DFT results

Ge(100)-(2×1), with one H on each dimer atom, etch step (*Ge)Ge(OH)3 + HF(g) → *GeH + GeF(OH)3(g) (HF breaking the last Ge-Ge back bond; once the site has reacted with 2 H2O), 1.28 nm² cell
functional: transition-state theory on rev-vdW-DF2//r2SCAN+rVV10
remark: r2SCAN+rVV10 missed its lab check on barriers
log10 of the forward rate per vacant site (s⁻¹) from the gas at a reactant partial pressure of 1 Torr and 25 °C: -17.4
log10 of the forward rate per vacant site (s⁻¹) from the gas at a reactant partial pressure of 1 Torr and 250 °C: -8.9
log10 of the forward rate per vacant site (s⁻¹) from the gas at a reactant partial pressure of 1 Torr and 600 °C: -4.2
log10(k/s⁻¹) for barrier crossing from the adsorbed state at 25 °C: -15.7
log10(k/s⁻¹) for barrier crossing from the adsorbed state at 250 °C: -3.4
log10(k/s⁻¹) for barrier crossing from the adsorbed state at 600 °C: 3.1

Ni(111) with 1.2 I/nm² on the terrace, etch step *Ni + *I → NiI(g) (the Ni is an adatom, and takes I from the terrace), 0.83 nm² cell
functional: RPBE//r2SCAN+rVV10
remark: not checked against measurements; the open-shell product is less sure
overall reaction energy to the desorbed products: 2.54 eV
energy to desorb the gaseous product: 2.56 eV
desorption energy of the gaseous product from its lowest adsorbed form found: 2.66 eV

amorphous In-Ga-Zn-O (In:Ga:Zn = 3:1:1), O atom (neighbours Ga at 1.98 Å (which has 4 O), In at 2.05 Å (4 O), In at 2.06 Å (5 O), Zn at 2.11 Å (4 O); 1.87 Å from the defect) at an O vacancy (charge +2; the missing O was bonded to 3 In and 1 Zn; nearest metals Zn at 2.1 Å, In at 2.3 Å, In at 2.4 Å, In at 2.6 Å and Ga at 3.8 Å), 1 eV broadening, energy scale calibrated to ZnO's measured peak
functional: LAK with a full core hole on r2SCAN geometries
remark: not checked against measurements; a learned potential made the glass
X-ray absorption cross-section σ at O K-edge peak 1 of 2: 1.02 Mb
cross section at the 2nd of 2 maxima in the O K-edge NEXAFS: 0.84 Mb

(2×1)-reconstructed Si(100) carrying one Cl on every dimer atom, etch step (*O)2(*SiCl)SiCl + Cl(g) → (*O)(*SiCl)SiCl2 + *O• (Cl• breaking the Si-O back bond, from the Si side; O inserted in two of its back bonds), 1.18 nm² cell
functional: RPBE//r2SCAN+rVV10
remark: r2SCAN+rVV10 missed its lab check on barriers; a lower path may exist; any barrier to the etchant's arrival is left out; its electronic state is in doubt; other bonds change too; semilocal DFT tends to lower or remove radicals' barriers; the saddle covers only a later part of the step; without the halogen atom's spin-orbit coupling
E_TS relative to the separated reactants: -0.24 eV

MgZnO2 (Pmc21) with Si on 6.25% of the Zn sites (1.3×10²¹ cm⁻³), ordered alloy, periodic array of neutral dopants, at the undoped r2SCAN lattice, no spin-orbit coupling
functional: TASK on r2SCAN geometries
remark: not checked against measurements
ΔE_V on doping (host-core aligned): -0.011 eV
remaining spectral weight at the top of the valence band: 84 %
Si share of the VB edge: 0.0 %
host-core-aligned shift of the conduction band minimum (CBM) with doping: -0.248 eV
fraction of spectral weight preserved at the conduction band edge: 98 %
Si-projected weight of the conduction-band edge: 1.2 %

one In atom on free-standing monolayer h-BN with a single B vacancy, at 4% biaxial tension
functional: RPBE on r2SCAN+rVV10 geometries
remark: not checked against measurements; leaving the opening costs more
permeation barrier across the sheet, referenced to the landing site: 0.48 eV

sapphire (aluminium oxide), vanadium-for-aluminum substitution, charge +1, spin 1/2, about C1 symmetry, nucleus: Al with 6 O at 1.84 to 1.98 Å, 3.55 Å from the atom with the most spin
functional: HSE06
²⁷Al C_Q: 2.50 MHz
η_EFG: 0.17
site spin magnetisation (Voronoi-cell integration): 0.003 electrons
s-projected spin magnetization within the atom's PAW sphere: 0.001 electrons
p contribution to the site's PAW-sphere spin magnetisation: 0.001 electrons
d contribution to the site's PAW-sphere spin magnetisation: 0.001 electrons

Mn-doped InGaZnO₄ (R3m, 11.1% of In sites substituted, 1.4×10²¹ cm⁻³), crystal with Ga and Zn in separate layers, periodic array of neutral dopants, at the undoped r2SCAN lattice, no spin-orbit coupling
functional: r2SCAN
remark: not checked against measurements
calculated mean energy of the majority-spin Mn d level in the gap above the valence band edge: 1.08 eV
calculated minimum energy of the spin-majority Mn d level in the band gap, measured from the valence band maximum: 1.04 eV
calculated top of the majority-spin Mn d level in the gap above the valence band edge: 1.13 eV
filling of the majority-spin Mn d level in the gap: 100 %
localization on Mn of the majority-spin Mn d level in the gap: 55 %

indium gallium oxide (amorphous, 3 In per 1 Ga), In atom (bonded to 5 O; 2.92 Å from the defect) at interstitial H (charge -1; as a hydroxyl; nearest metals In at 2.3 Å, In at 2.4 Å, In at 2.7 Å, In at 2.9 Å and In at 2.9 Å)
functional: LAK on r2SCAN geometries
remark: such values missed their lab check, which had only other elements; a learned potential made the glass; metals trap two of the electrons, and in HSE06 such forms are almost never as stable as charge +1
¹¹⁵In nuclear quadrupole coupling constant (C_Q): 206 MHz

zinc-blende GeSi (F-43m), Sb on Si's site, ordered model, charge +1
functional: PBEsol (partly with r2SCAN force constants) + T-matrix
remark: not checked against measurements; the real, disordered material conducts heat much less well
frequency of the lowest phonon-scattering resonance, sharp or broad, determined from scattering phase shifts: 2.1 THz

non-crystalline GeSe₂, reaction Ge-Se + NH3 → Ge-NH2 + H-Se of one molecule with one Ge-Se bond, at one 2.4 Å bond picked as typical, with the attacked Ge bonded to 4 Se, and the leaving Se to 2 Ge at an angle of 101° to the bond
functional: PBE0-D3(BJ) on r2SCAN+rVV10 geometries
remark: a learned potential made the glass; the highest of 2 saddles; a higher saddle may lie on the way
calculated HOMO–LUMO gap of the transition-state cell at Γ: 2.28 eV

baddeleyite-type hafnium dioxide, silicon-for-hafnium substitution paired with a scandium-for-hafnium substitution, in its lowest form at each charge
functional: DD-r2SCAN
remark: not checked against measurements
lowest of the three principal elastic dipole components, charge -1, Fermi level pinned to the VBM (positive = lattice dilation): -18.2 eV
P_2 (principal elastic dipole components ordered P_1 ≤ P_2 ≤ P_3, positive = expansive), q = -1, E_F = E_VBM: 3.8 eV
highest principal component of the elastic dipole tensor, P_max (charge state -1, Fermi level at the valence band maximum, positive for expansion of the host): 9.6 eV

gas-phase ligand-exchange reaction ReF₆ + AlI₃ → ReF₅I + AlFI₂
functional: ωB97M-V//ωB97X-D3(BJ)
remark: not checked against measurements; strong spin-orbit coupling is left out
enthalpy of reaction at 298 K: -15.2 kJ mol⁻¹
Gibbs free energy of reaction at 100 °C and 1 bar: -21.9 kJ mol⁻¹
Gibbs free energy of reaction at 200 °C and 1 bar: -24.0 kJ mol⁻¹
Gibbs free energy of reaction at 300 °C and 1 bar: -26.2 kJ mol⁻¹
Gibbs free energy of reaction at 400 °C and 1 bar: -28.5 kJ mol⁻¹

amorphous SiBCN containing 8 atomic percent hydrogen (modeled as Si₂₈B₂₄N₅₄C₈H₁₀), reaction B-N + HBr → B-Br + H-N of one molecule with one B-N bond, at one 1.46 Å bond picked for a low transition state, with the attacked B bonded to 2 N and 1 C, and the leaving N to 1 B and 2 Si at angles of 109° and 114° to the bond
functional: r2SCAN+rVV10
remark: this method missed its lab check on reaction energies; the glass is a bond-switching model; this glass's gap and easiest reactions may be those of defects; the molecule falls apart with no barrier; the attacked bond doesn't fully break
energy of reaction from the separated gas molecule and glass, negative when energetically favored: -1.21 eV

uncovered (111) face of copper, C atom (in CH3Cd; bonded to 3 H and Cd) of reacted CdMe2 (split into CH3Cd (on Cu) and CH3 (on Cu)), coverage 1.14 per nm²
functional: PBEsol ΔSCF on r2SCAN+rVV10 geometries
remark: not checked against measurements; other products may be lower; the hole is probably overscreened in this small cell; a charge-transfer final state, so the main line may lie higher
core-level C 1s binding-energy shift (relative to C bonded to 3 H and Cd in gaseous CdMe2, after adding the adsorbate-free surface's work function): -1.37 eV

dangling bond on Si bonded to two O and one Ge, near the interface between SiO₂ and the underlying Ge(001), 1.1 Å into the amorphous SiO2 from interface 2, total charge +1, reaction: Si-H → bare Si + H in a nearby bond
functional: HSE06
remark: one path at one site in one model; a route with other bond changes is lower; the climb out of an intermediate well exceeds this barrier; more than one step, with one saddle converged; this method missed its lab check
E_TS − E_FS: 0.29 eV

[MoO₃(C₆H₅O₃)(H₂O)]⁻(aq), distorted octahedral, singlet, ligand bound by 1 carbonyl O and 1 phenolic O; ligand, in any protonation state: maltolate
functional: ωB97M-V/SMD//B3LYP-D4 with no outer waters
highest occupied MO energy: -8.435 eV
LUMO eigenvalue (state may have diffuse character): 0.421 eV
continuum solvation free energy ΔG_solv: -380.4 kJ mol⁻¹
dipole moment μ about the centre of mass: 22.61 D

OH-terminated α-cristobalite SiO₂(101) with 4.9 single Si-OH groups per nm², band of the torsion of OH bonded to Si (one mode per cell) at the reacting site after the step O-H* + Hf(NEt2)4 → O-Hf(NEt2)3* + HNEt2, 1.6 nm² cell
functional: r2SCAN+rVV10
remark: such values missed their lab check in r2SCAN+rVV10; the product may have lower forms
harmonic frequency: 987 cm-1

Nb6 cluster adsorbed on clean RuAl(110), unreacted with the surface
functional: PBEsol
remark: the same calculation in r2SCAN+rVV10 missed its lab check
heaped or upright form energy, taken relative to the flat-lying form: 0.90 eV

indium zinc oxide (amorphous, 1 In per 3 Zn), O atom (bonded to 1 In and 3 Zn; 3.80 Å from the defect) at an O vacancy (charge 0; the missing O was bonded to 3 In and 1 Zn; nearest metals In at 1.8 Å, In at 2.0 Å, Zn at 2.5 Å, In at 2.7 Å and In at 3.5 Å)
functional: LAK on r2SCAN geometries
remark: such values missed their lab check; a learned potential made the glass; it may ionize in a larger cell
¹⁷O QCC (C_Q): 3.56 MHz

Br/Nb(110) with 13.0 Br atoms nm⁻² adsorbed on the originally clean surface, reaction HBr(g) → Br(surface) + 1/2 H2(g), 0.92 nm² cell
functional: RPBE//r2SCAN+rVV10
remark: r2SCAN+rVV10 missed its lab check; a rebuilt layer, which a real surface needn't reach
cumulative average reaction energy up to this coverage, starting from zero: -1.22 eV

Ta₂N (ditantalum nitride) (P3̄1m), calcium diffusion via vacancies, on Ta's site, paired with a vacancy of Ta
functional: r2SCAN
Bader charge on Ca in the most stable configuration: 1.19 e
local magnetic moment on Ca in the most stable configuration: 0 μ_B
relaxation volume in the lowest-energy state: 0.4 Å^3
minimum Ca-N distance in the ground state: 2.26 angstrom

GaF₃(011̄2) surface with one added formula unit of GaF₃, reaction Ga* + 3 F* + TMEDA(g) → GaF3(TMEDA)(g) (TMEDA = tetramethylethylenediamine) at the added Ga atom (originally bonded to 6 F), 2.01 nm² cell
functional: rev-vdW-DF2//r2SCAN+rVV10
remark: not checked against measurements
net reaction energy per atom removed: 0.13 eV

clean (110) surface of GaAs, reaction N (adatom) + As (top layer) → N (top layer) + As (adatom) (incorporation of an adatom), 1.35 nm² cell
functional: HSE06-D3(BJ)//r2SCAN+rVV10
remark: not checked against measurements; includes a rearrangement of the surface
incorporation energy (negative if favorable): -0.74 eV

amorphous Ga2O3, Ga atom (bonded to 4 O; to 5 O without the defect; 2.46 Å from the defect) at an O vacancy (charge +2; the missing O was bonded to 3 Ga; nearest metals Ga at 1.8 Å, Ga at 2.5 Å, Ga at 2.5 Å, Ga at 2.5 Å and Ga at 3.1 Å)
functional: HSE06 on r2SCAN geometries
remark: such values missed their lab check; a learned potential made the glass; includes a lasting rearrangement of the glass
⁷¹Ga quadrupole coupling constant (C_Q): 19.8 MHz

amorphous In-Ga-Zn-O (In:Ga:Zn = 5:1:3), In atom (bonded to 6 O at 2.13 to 2.49 Å), defect-free, quenched sample 5
functional: r2SCAN
remark: such values missed their lab check, which had only other elements; a learned potential made the glass
¹¹⁵In nuclear quadrupole coupling constant (C_Q): 140 MHz
quadrupolar asymmetry: 0.17

clean TiN(100) surface, F atom (bonded to C, and to Ti of the surface; one of 2 alike) of intact adsorbed hexafluorobutadiene, coverage 0.86 per nm²
functional: RPBE ΔSCF on r2SCAN+rVV10 geometries
remark: not checked against measurements; partly dissociated, with a bond stretched by over 18%; at best metastable, as a reacted form is lower
core-level F 1s binding-energy shift (relative to F bonded to C in gaseous C4F6, which has several such atoms, after adding the adsorbate-free surface's work function): -6.61 eV

Al(C₂H₅)₃* → Al(C₂H₅)₂* + C₂H₅* step on a mixed Al/Co-terminated CoAl(110) slab carrying 4.4 co-adsorbed C₂H₅ per nm² beforehand, 0.91 nm² cell
functional: rev-vdW-DF2
remark: the layer rearranges into a higher form than its reference, and a lower one may exist; getting through the layer probably has a higher barrier
transition-state Al–C bond length for the bond being broken: 2.16 angstrom
magnitude of the TS imaginary frequency with the slab atoms held fixed: 89 cm-1
Bader charge on the adsorbate in the transition state (net): 0.04 e
zero-point energy correction to the forward activation energy: 0.01 eV

GaN/SiO₂ heterostructure formed on the polar surfaces of GaN, O vacancy (charge 0; 2.5 Å into the amorphous SiO2 from the interface at the Ga face (0001) of GaN; nearest its centre are Si at 1.4 Å, Si at 1.4 Å and O at 2.1 Å) in a stack
functional: PBEsol on HSE06 geometries
remark: atoms' shifts narrowly missed their lab check; one small model of the interface
defect-induced Si 2p core-level binding energy shift (initial-state approximation, single atom at 1.4 Å from the defect centre, lower-valued of 2 groups there): -0.31 eV
defect-induced Si 2p BE shift without final-state effects (one atom 1.4 Å from the defect center, higher signed value of the 2 site types there): -0.10 eV
initial-state O 1s XPS shift produced by the defect at a single atomic site 2.1 Å from its center: 0.49 eV
initial-state O 1s XPS shift produced by the defect at a single atomic site 2.2 Å from its center: 0.06 eV
initial-state O 1s XPS shift produced by the defect at a single atomic site 2.5 Å from its center: -0.07 eV
initial-state O 1s BE shift due to the defect for the atom with the 3rd highest of 3 distinct values 2.6 Å from its center: -0.10 eV

VSi₂ (vanadium disilicide) (P6₂22), one P atom captured by the V monovacancy, P next to 8 Si and 4 V, one Si atom moved from its own site to a site of V, including the vacancy's formation, P taken from P2 gas, removed V referred to the pure element
functional: RPBE on rescaled r2SCAN geometries
remark: not checked against measurements
dissolution energy neglecting zero-point vibrations: 3.32 eV
dissolution energy with r2SCAN zero-point correction: 3.36 eV

HfSiO₄ (hafnium orthosilicate) (I4₁/amd), silicon antisite on the hafnium site paired with a fluorine-for-oxygen substitution, charge 0, C1 symmetry, local vibrational mode: the only one, mainly a stretch of Si-F, in a phonon gap
functional: r2SCAN
remark: its lab check passed, but had no case like this
²⁸Si→³⁰Si isotope shift of the harmonic frequency for one Si atom 1.62 Å from the defect's F: -10.1 cm-1

amorphous In-Ga-Zn oxide (In:Ga:Zn = 1:1:4), O atom (bonded to 1 In and 3 Zn; 3.29 Å from the defect) at an O vacancy (charge 0; the missing O was bonded to 1 In and 2 Zn; nearest metals Zn at 1.6 Å, Zn at 1.7 Å, In at 1.8 Å, Zn at 2.8 Å and In at 3.0 Å)
functional: LAK on r2SCAN geometries
remark: such values missed their lab check; a learned potential made the glass
¹⁷O QCC (C_Q): -1.27 MHz